According to a mean-field microkinetic model on optB88-vdW//rev-vdW-DF2 (worse than guessing on published processes), W thermal ALD on W(110) with WOCl4 as the precursor and CH3OH as the co-reactant (doses: 10 Pa for 2 s then 100 Pa for 10 s, with 5 s purges) (remark: this model missed its lab check; no growth of W, with solid WCl3 favoured; that may be false, as this functional puts deposition too far uphill) has a net W atom uptake per ALD cycle at 200 °C of 0.00 atoms/nm².